Simulation summary

Crystal, Symmetry, System, observed, Method, Remark, me* [m0]
Al4P3As, Cm, -, -, PBEsol+D3, doubtful, 0.31
21R-SiC, R3m, -, SiC (phase not stated): electron mass 0.6 m_e, PBEsol, -, 0.51
Ag₂VNbO₆, #225, -, -, LDA, -, 0.27
strontium oxide, #129, -, "SrO (Fm-3m): electron mass 0.77 m_e (polaron, Hall mobility)", rev-vdW-DF2, -, 0.35
potassium hexafluorohafnate, #15, "biaxial ε∥ = +2%, (001) plane", -, LDA, -, 2.89
BaSrO2, R-3m, -1.5% biaxial strain in the (0001) plane, -, WC, -, 0.52
anatase (titanium dioxide), -, -, "electron mass 1 m_e (anatase, approximate)", r2SCAN, -, 0.62
ordered InGa₀.₅Al₀.₅O₃, #8, "biaxial ε∥ = +1%, (001) plane", -, PBEsol, -, 0.21
scandium aluminate, #146, "biaxial ε∥ = -1%, (0001) plane", -, PBEsol, "doubtful: the k-points may have missed a band edge, or a crossing of bands", 2.58
BaSnBr4, P4/nmm, -, -, LDA, -, 0.55
ordered Sc₀.₂₅Ga₀.₅Al₀.₂₅N, #111, -, -, PBEsol, -, 0.26
Au4AsF, P-43m, -, -, PBE, -, 0.12